Simulation summary

- CdZn2Pt6Rh3 [C2/m]: WC (remark: doubtful: it includes the strain energy of another functional's geometry) energy of mixing from RhPt2Zn and RhPt2Cd in the Cmmm structure 5.051 meV/atom